DFT results

## In3Sn2GeSb3 [R3]
LDA results
remark: doubtful: it includes the strain energy of another functional's geometry
alloy formation enthalpy from the P3m1 parent compounds InSnSb and InGeSb: 6.227 meV atom⁻¹